At the DD-RSH-CAM level, a bismuth atom occupying an aluminum lattice site in ScAl<sub>7</sub>N<sub>8</sub> (Cm) (ordered compound, not a random alloy, Wyckoff site 2a, 4 × N at d<sub>avg</sub> = 1.91 Å) shows a zero phonon line (electron capture at charge +1) of 3.08 eV, a relaxation energy (electron capture at charge +1) of 0.70 eV, a mean phonon energy (electron capture at charge +1) of 74 meV, a lower bound on the Huang Rhys factor (electron capture at charge +1) of 9.5, a classical barrier to nonradiative capture (electron capture at charge +1) of 2.00 eV and an emission peak if radiative (electron capture at charge +1) of 2.37 eV.